DFT results

Compound; Space group; System; Theory; Calculated band gap [eV]
orthorhombic Au3Zn2Al; Cmmm; pressurized to 7.5 GPa; DFT-LDA; 0.00
tetragonal ZrTi2GeO8; I-4; cell parameters taken from Hf2ZrGeO8; HSE06 hybrid DFT; 3.76
Sc2AlN3; I4/mmm; +0.75% uniaxial strain along [001]; GW (G0W0@r2SCAN); 1.41
Al4TeSeS2; R3m; at 4 GPa; GW (G0W0@r2SCAN); 1.22
tetragonal TaAu; P4/nmm; cell parameters taken from TaPt; HSE06 hybrid DFT; 0.00
rhombohedral La2BCl; R-3m; -; HSE06 hybrid DFT; 0.00
hexagonal Ti3Ni2Zn3; P-62m; cell parameters taken from Ti3Ni2Au3; HSE06 hybrid DFT; 0.00
RuCoAl; Cmcm; +1.6% biaxial strain in the (001) plane, other dimensions held; r2SCAN+rVV10; 0.00